Calculated properties

| Crystal | Space group | System | Theory | Remark | Electron effective mass m* [m_e] | observed |
|---|---|---|---|---|---|---|
| GeBr4 (germanium tetrabromide) | P-43m | +3% biaxial strain in the (001) plane | LAK | doubtful | 0.56 | - |
| monoclinic WO3 | P21/c | +2% biaxial strain in the (001) plane | GGA-PBEsol | doubtful | 0.33 | unstrained WO3 (P21/c): electron mass = 0.9 m_e (298 K, approximate value) |
| BaSrTi2O6 (BST50) | Fm-3m | +1.12% shear strain between [001] and [110] | optB88-vdW | - | 0.60 | - |
| InSc2Al3N6 | Amm2 | - | r²SCAN | - | 0.47 | - |
| WSe3 (tungsten triselenide) | P4/ncc | -3% biaxial strain in the (001) plane | GFN1-xTB (tight binding) | - | 1.13 | - |
| Ga2AlAs3 | Cm | -0.5% uniaxial strain along [100] | GGA-PBE | - | 0.04 | - |
| MoW3Te8 | Imm2 | -2.25% uniaxial strain along [001], other dimensions held | r²SCAN | doubtful | 0.42 | - |
| AlB3N4 | Amm2 | - | rVV10 | - | 0.90 | - |
| α-tellurium dioxide | - | - | GGA-PBEsol | - | 0.84 | - |
| InScO3 | R3c | - | GGA-PBEsol | - | 0.39 | - |
| Rb2SeCl3I3 | R3m | at 6 GPa | LDA | - | 0.20 | - |
| LiMnO2 (lithium manganese(III) oxide) | P2/c | +1.5% shear strain between [001] and [010] | GGA-PBE | doubtful: the differences between the cells may be largely numerical noise or rounding | 1.65 | - |